MACE-MPA-0+D3(BJ) (machine-learned potential) gives monoclinic magnesium metatitanate (MgTiO₃) (space group C2/m, monoclinic) (ε_biax = +1.5% in the (001) plane) an energy relative to the unstrained cell of 3.981 meV/atom and a mean in-plane stress, positive in tension of 3.875 GPa.
PET-MAD-S 1.6 (machine-learned potential) gives rhombohedral TiSn₃S₈ (space group R3̄m, rhombohedral) (+3% [112̄0] uniaxial strain) an energy relative to the unstrained cell of 4.169 meV/atom and a uniaxial stress, positive in tension of 1.895 GPa.
PET-OMat-S (machine-learned potential) predicts that rhombohedral ordered In₀.₅Ga₀.₅P₀.₅As₀.₅ (space group R3m, rhombohedral) (ε_biax = +0.5% in the (0001) plane) has an energy relative to the unstrained cell of 0.499 meV/atom and a mean in-plane stress, positive in tension of 0.614 GPa.
DFT (PBEsol) gives orthorhombic HfZr₂NbO₈ (space group Pmm2, orthorhombic) (ε_biax = +1% in the (001) plane) an energy relative to the unstrained cell of 3.719 meV/atom and a mean in-plane stress, positive in tension of 5.773 GPa.
DFT (r2SCAN) predicts that trigonal InGaAlP₃ (space group P3m1, trigonal) (ε_biax = +2% in the (0001) plane) has an energy relative to the unstrained cell of 9.393 meV/atom and a mean in-plane stress, positive in tension of 3.297 GPa.
PET-MAD-S 1.6 (machine-learned potential) predicts that C15 NbCo2 (space group Fd-3m) (+2% biaxial strain in the (001) plane) has an energy relative to the unstrained cell of 9.316 meV/atom and a mean in-plane stress, positive in tension of 5.895 GPa.
GFN1-xTB (tight binding) predicts that monoclinic ordered Sn₀.₂₅Ge₀.₃₇₅Si₀.₃₇₅ (space group Cm, monoclinic) (+1% [100] uniaxial strain) has an energy relative to the unstrained cell of 0.833 meV/atom and a uniaxial stress, positive in tension of 0.973 GPa.
SevenNet-0 (machine-learned potential) predicts that rhombohedral ordered In₁.₅Al₀.₅O₃ (space group R3, rhombohedral) (ε_biax = +1% in the (101̄0) plane) has an energy relative to the unstrained cell of 1.761 meV/atom and a mean in-plane stress, positive in tension of 2.336 GPa.
DFT (PBE) predicts that monoclinic Be₅Fe₂Al₄ (space group C2/m, monoclinic) (ε_biax = -3.6% in the (001) plane) (remark: doubtful) has an energy relative to the unstrained cell of 30.86 meV/atom.
DFT (PBEsol) predicts that baddeleyite-type TiO2 (space group P21/c) (-0.5% biaxial strain in the (010) plane) has an energy relative to the unstrained cell of 0.633 meV/atom and a mean in-plane stress, positive in tension of -1.485 GPa.
PET-OMat-S (machine-learned potential) predicts that CeRhCd2In3 (space group P-4m2) (+1% biaxial strain in the (100) plane) has an energy relative to the unstrained cell of 1.835 meV/atom and a mean in-plane stress, positive in tension of 1.156 GPa.
DFT (LDA) gives ZnIn2Te4 (space group I-4) (-0.5% biaxial strain in the (001) plane) an energy relative to the unstrained cell of 0.280 meV/atom and a mean in-plane stress, positive in tension of -0.264 GPa.
DFT (PBE) gives LaY5O9 (space group Cm) (+1.6% biaxial strain in the (001) plane, other dimensions held) an energy relative to the unstrained cell of 6.648 meV/atom and a mean in-plane stress, positive in tension of 4.617 GPa.
MACE-MPA-0 (machine-learned potential) predicts that Hf5C4N (space group R-3m) (+1.2% biaxial strain in the (0001) plane) has an energy relative to the unstrained cell of 6.744 meV/atom and a mean in-plane stress, positive in tension of 7.098 GPa.
PET-OMat-S+D3(BJ) (machine-learned potential) gives tetragonal ordered ZrGe₀.₅Si₀.₅O₄ (space group I4̄, tetragonal) (ε_biax = +2% in the (100) plane) an energy relative to the unstrained cell of 8.551 meV/atom and a mean in-plane stress, positive in tension of 6.445 GPa.
SevenNet-0 (machine-learned potential) gives monoclinic Mg₅ZnS₆ (space group C2/m, monoclinic) (-1% [100] uniaxial strain) an energy relative to the unstrained cell of 0.570 meV/atom and a uniaxial stress, positive in tension of -1.035 GPa.
DFT (PBEsol) predicts that RhSn (space group P213) (+1% uniaxial strain along [110], other dimensions held) has an energy relative to the unstrained cell of 1.144 meV/atom and a uniaxial stress, positive in tension of 2.006 GPa.
Stillinger-Weber (force field) predicts that tetragonal ordered Cd₀.₂Zn₀.₈Se (space group I4̄m2, tetragonal) (under +1.5% shear between [110] and [001]) has an energy relative to the unstrained cell of 0.503 meV/atom and a shear stress of 0.441 GPa.
DFT (PBEsol) gives Zn2SeTe (space group R3m) (+1% uniaxial strain along [0001]) an energy relative to the unstrained cell of 0.624 meV/atom and a uniaxial stress, positive in tension of 0.875 GPa.
DFT (PBE) predicts that a sheet of ScGe₂SbS₅ (uniaxial strain of +2% parallel to the shortest primitive vector) has an energy relative to the unstrained cell of 1.620 meV/atom and a uniaxial stress, positive in tension of 2.462 N/m.
Stillinger-Weber (force field) predicts that trigonal ordered Cd₀.₅Zn₀.₅Se (space group P3m1, trigonal) (-3% [11̄00] uniaxial strain) has an energy relative to the unstrained cell of 6.373 meV/atom and a uniaxial stress, positive in tension of -2.635 GPa.
DFT (PBEsol) predicts that triclinic ordered AgMg₀.₅Hg₀.₅AsS₃ (space group P1, triclinic) (+1.5% [100] uniaxial strain, lateral dimensions fixed) has an energy relative to the unstrained cell of 1.053 meV/atom and a uniaxial stress, positive in tension of 1.156 GPa.
PET-OMat-S (machine-learned potential) predicts that monoclinic HfZrTiN₃ (space group C2/m, monoclinic) (biaxially strained by +1% in the (001) plane, cell otherwise fixed) has an energy relative to the unstrained cell of 3.560 meV/atom and a mean in-plane stress, positive in tension of 5.022 GPa.
optB88-vdW gives indium(III) phosphide (InP) (-0.75% [110] uniaxial strain) an energy relative to the unstrained cell of 0.376 meV/atom and a uniaxial stress, positive in tension of -0.606 GPa.
DFT (PBEsol) predicts that rhombohedral ordered Mg₀.₅Zn₀.₅SnO₃ (space group R3, rhombohedral) (ε_biax = -1.5% in the (0001) plane) has an energy relative to the unstrained cell of 5.722 meV/atom and a mean in-plane stress, positive in tension of -5.464 GPa.
DFT (PBE) gives a sheet of Mg₂SnBr₆ (biaxial in-plane strain ε = -1.5%) an energy relative to the unstrained cell of 2.518 meV/atom and a mean in-plane stress, positive in tension of -0.552 N/m.
PET-OMAD-S (machine-learned potential) predicts that rhombohedral InGaO₃ (space group R32, rhombohedral) (ε_biax = -1% in the (112̄0) plane) has an energy relative to the unstrained cell of 1.875 meV/atom and a mean in-plane stress, positive in tension of -2.760 GPa.
PBE+D3(BJ) gives trigonal ordered Ge₀.₅Sn₀.₅S₁.₅Se₀.₅ (space group P3m1, trigonal) (ε_biax = -1.5% in the (0001) plane) an energy relative to the unstrained cell of 4.776 meV/atom and a mean in-plane stress, positive in tension of -2.365 GPa.
SevenNet-0 (machine-learned potential) predicts that Sn2Sb2Se5 (space group Cm) (-3% uniaxial strain along [100]) has an energy relative to the unstrained cell of 2.861 meV/atom and a uniaxial stress, positive in tension of -1.041 GPa.
CHGNet 0.3.0+D3(BJ) (machine-learned potential) predicts that orthorhombic ordered W₀.₇₅Mo₀.₂₅Se₂ (space group Imm2, orthorhombic) (biaxially strained by +1% in the (001) plane, cell otherwise fixed) has an energy relative to the unstrained cell of 1.530 meV/atom and a mean in-plane stress, positive in tension of 1.183 GPa.
PET-OMat-S (machine-learned potential) gives VO2 (space group Pmc21) (+1.5% biaxial strain in the (001) plane) (remark: not the ground state) an energy relative to the unstrained cell of 4.232 meV/atom and a mean in-plane stress, positive in tension of 3.872 GPa.
PET-MAD-S 1.6 (machine-learned potential) gives trigonal lead metaantimonate (PbSb₂O₆) (space group P3̄1m, trigonal) (biaxially strained by +1.5% in the (112̄0) plane, cell otherwise fixed) an energy relative to the unstrained cell of 4.680 meV/atom and a mean in-plane stress, positive in tension of 3.235 GPa.